Simulation summary

Crystal & Symmetry & Case & Functional & Remark & ⁶⁹Ga principal hyperfine coupling constant (smallest in magnitude) [MHz] & ⁶⁹Ga principal hyperfine coupling constant (second largest in magnitude) [MHz] & Largest-magnitude principal value of the ⁶⁹Ga hyperfine tensor [MHz] \\
\hline
wurtzite GaN & P63mc & Ca on Ga's site next to a vacancy of N, charge +1, spin 1/2, about Cs symmetry, nucleus: Ga with 4 N at 1.93 to 2.03 Å, 6.27 Å from the atom with the most spin & HSE06 & rough, as it's sensitive to the k-mesh; the isotropic part lacks core polarization & 11.5 & 11.7 & 14.5 \\